DFT results

monoclinic C₈H₇FO₃ (space group #5); r2SCAN+rVV10; m*_DOS (electrons) 1.7 mₑ; effective conduction band density of states (300 K) 5.4e+19 cm^-3; energy separation to the next conduction band 0.23 eV; hole effective mass 3.2 mₑ; density-of-states mass md* for holes 5.4 mₑ; effective valence band density of states (300 K) 3.2e+20 cm^-3